Calculated properties

Calculations on an O atom (neighbours Ga at 1.82 Å (which has 3 O), Zn at 1.97 Å (4 O), In at 2.26 Å (6 O); 1.74 Å from the defect) at an O vacancy (charge 0; the missing O was bonded to 1 In, 1 Ga and 1 Zn; nearest metals Ga at 1.4 Å, Zn at 2.0 Å, In at 2.0 Å, In at 3.3 Å and Zn at 3.4 Å) in amorphous In-Ga-Zn oxide (In:Ga:Zn = 2:3:1) with r2SCAN with half a core hole (remark: such values missed their lab check; a learned potential made the glass) yield a ΔE_onset (O K-edge XAS, relative to the same atom without the defect) of 0.11 eV and a defect-induced shift of the same atom's O K-edge absorption centroid of 0.18 eV.
With r2SCAN+rVV10 with HSE06 band edges, we obtain for Au_Mg in Mg3CdTe4 (space group P-43m, cubic) (chemically ordered alloy) (remark: this method missed its lab check) a highest stable charge state of 1 e and a lowest stable defect charge state of -1 e.
With binary-encounter-Bethe (BEB) theory on G0W0 levels//ωB97X-D3(BJ), we obtain for gaseous S(NEt2)2 (name: bis(diethylamido)sulfur) (remark: not checked against measurements) a total ionisation cross section σ_ion for 70 eV electrons of 32.9 Å², a total ionisation cross section σ_ion for 100 eV electrons of 31.8 Å², a total ionisation cross section σ_ion for 200 eV electrons of 24.9 Å², a total ionisation cross section σ_ion for 500 eV electrons of 14.4 Å² and a total ionisation cross section σ_ion for 1000 eV electrons of 8.71 Å².
Calculations on the reaction B-C + CH3OH → B-OCH3 + H-C of one molecule with one B-C bond in amorphous SiBCN (hydrogen content 8 at.%, cell composition Si28B24N54C8H10) (at one 1.65 Å bond picked for a low transition state, with the attacked B bonded to 2 N and 1 C, and the leaving C to 3 B and 1 Si at angles of 103°, 113° and 117° to the bond, in the product) with r2SCAN+rVV10 (remark: the glass is a bond-switching model) yield a partial charge of the attacked boron from Bader analysis of 2.31 e, a partial charge (Bader) on the leaving C of -2.05 e, a Bader charge of the molecule-derived O of -1.38 e and a q_Bader(transferred H) of -0.02 e.
With PBEsol on HSE06 geometries, we obtain for the Ga_Ti–Al_Ti pair in rutile titania (charge -1, spin 1/2, about C1 symmetry, nucleus: Ti with 6 O at 1.89 to 2.00 Å, 4.45 Å from the atom with the most spin) (remark: this charge is never the stable one) an isotropic part of the ⁴⁷Ti hyperfine tensor of -0.23 MHz, an axial component of the ⁴⁷Ti hyperfine tensor, (A∥ − a_iso)/2 of -0.14 MHz, a ⁴⁷Ti QCC of -18.2 MHz and a ∫(ρ↑ − ρ↓) dV over the atom's Voronoi cell of -0.001 electrons.
Calculations on antipolar Pbca-HfO2 with 6.25% of the host cations replaced by calcium and 6.25% by tungsten (zero pressure, one Hf28Ca2W2O64 SQS) with r2SCAN+rVV10 yield a cell volume per cation of 33.00 Å³.
With HSE, we obtain for a normal C–C bond with one extra F close to the SiO2/4H-SiC interface on the polar faces (model 4) (interface 1 (SiO2 on the silicon face, (0001), of 4H-SiC), 1.1 Å into the 4H-SiC) (remark: one site in one model; the passivant doesn't stay bonded at the defect; its depth differs with its charge; not checked against measurements) an energy of the passivation reaction with atoms taken from or returned to F2 molecules, for a Fermi level in the middle of the 4H-SiC band gap (negative when exothermic) of -1.54 eV and a passivation energy ΔE_pass with HF as precursor and 1/2 H2 as by-product (negative = exothermic), E_F at midgap of 4H-SiC of 1.36 eV.
Calculations on the V_C–Al_C pair in carbon (space group Fd-3m, cubic) (charge 0, spin 1/2, about Cs symmetry, nucleus: C with 3 C at 1.51 to 1.53 Å and 1 Al at 1.98 Å, 4.04 Å from the atom with the most spin) with r2SCAN on HSE06 geometries (remark: in a test radical the isotropic part was over 25% off the all-electron value) yield a ¹³C Fermi contact term a of 65.2 MHz and an axial component b of the carbon-13 hyperfine tensor (A∥ = a + 2b) of 19.5 MHz.
With rev-vdW-DF2, we obtain for CH3CH(CH3)OH(ad) → CH3CH(CH3)O(ad) + H(ad) on Cp/Mo(110) (Cp precoverage 2.3 × 10¹⁴ cm⁻²) (surface cell area 1.75 nm²) (remark: this method missed its lab check on clean surfaces' barriers; the clean surface's cell may differ in width) a ΔE_TS relative to the clean surface (gas-phase reference for both) of 0.17 eV.
With r2SCAN+rVV10//rev-vdW-DF2, we obtain for (CH3)2NNH2* on Cl-precovered Ir(111), 7.8 Cl nm⁻² (surface cell area 1.03 nm²) (remark: the same calculation in rev-vdW-DF2 missed its lab check on clean surfaces; the search may have missed a lower arrangement of the layer) an E_ads (negative if bound) of -1.60 eV and a change in adsorption energy relative to the clean surface (positive = weaker binding) of 0.59 eV.
With r2SCAN+rVV10//rev-vdW-DF2, we obtain for AlI3 adsorbed on Al/Sc-terminated Al3Sc(111) precovered with 5.2 I per nm² (1.16 nm² cell) (remark: the same calculation in rev-vdW-DF2 missed its lab check on clean surfaces; an adsorbed state may be short-lived) an E_ads (negative if bound) of -0.73 eV and a change in adsorption energy relative to the clean surface (positive = weaker binding) of 1.81 eV.
With PBEsol ΔSCF on r2SCAN+rVV10 geometries, we obtain for an N atom (in a molecule with no bond to the surface; bonded to 2 C and Si; accepting an H bond from O; one of 3 alike) of intact adsorbed SiH(NMe2)3 on surface-hydroxylated (0001) α-Al2O3 (areal density of bridging OH = 15.3 nm⁻²) (coverage 0.73 × 10¹⁴ cm⁻²) (remark: its lab check passed, but had no case like this) a binding energy E_b of the nitrogen 1s level with respect to the vacuum level of the surface without adsorbates (calibrated to one measured line) of 402.92 eV.
Calculations on the gas-phase protolysis SiH(CH3)3 + PH3 → CH3Si(CH3)2PH2 + H2 with ωB97M-V//ωB97X-D3(BJ) yield a reaction enthalpy ΔH_r (298 K) of -8.2 kJ mol⁻¹, a molar Gibbs energy change on reaction at 100 °C and a pressure of 1 bar of -0.7 kJ mol⁻¹, a molar Gibbs energy change on reaction at 200 °C and a pressure of 1 bar of 0.8 kJ mol⁻¹, a molar Gibbs energy change on reaction at 300 °C and a pressure of 1 bar of 1.9 kJ mol⁻¹ and a molar Gibbs energy change on reaction at 400 °C and a pressure of 1 bar of 2.7 kJ mol⁻¹.
With ωB97M-V//ωB97X-D3(BJ), we obtain for the gas-phase dissociation As(NH2)(OtBu)2⁺ → As(OtBu)2⁺ + NH2 (remark: not checked against measurements) an E_diss at 0 K of 1.31 eV.
Calculations on a surface Pt atom (bonded to 9 Pt, and to C of the adsorbate; 1.0 Å below the adsorbate-free surface's top heavy atom; one of 2 alike) beside the adsorbed product of the step RuCp2 → Ru(C5H5)* + C5H5* on (111) surface of platinum with 25% of its fcc hollows occupied by oxygen in a 2×2 superstructure (coverage 0.94 × 10¹⁴ cm⁻²) with RPBE ΔSCF on r2SCAN+rVV10 geometries (remark: its lab check passed, but had no case like this; the program warned about the relaxation's electronic state; the product may have lower forms) yield a BE(Pt 4f7/2) relative to the Fermi edge with single-line experimental calibration of 71.21 eV and a platinum 4f7/2 core-electron binding energy shift (ΔCEBE) from the same level in the substrate of 0.15 eV.
With r2SCAN+rVV10, we obtain for the band of the Hf-O stretch of O bonded to Ga and Hf (mixed with the Ga-O stretch of O bonded to Ga and Hf; one mode per cell) at the reacting site after the step Ga-O-H* + HfCl4 → Ga-O-HfCl3* + HCl (earlier: GaMe3 binds at O-H and loses Me as CH4, then H2O replaces the grafted group's Me with OH, releasing CH4 (twice)) on α-cristobalite SiO2(101) with 4.9 single silanols per nm² (1.6 nm² cell) (remark: such values missed their lab check in r2SCAN+rVV10; the product may have lower forms) an ω_harm of 928 cm^-1 and a harmonic wavenumber with deuterium substituted for hydrogen of 931 cm^-1.